Calculated properties

compound & symmetry & system & method & result \\
\hline
ZrIr4Sn6 & I-42m, tetragonal & - & PET-OMAD-S (machine-learned potential) & volume 20.8 Å3/atom \\
TiNb4Mo5 & P4/mmm, tetragonal & (101) surface plane, slab thickness = 12.5 Å & rVV10 & E_vac − EF 4.12 eV \\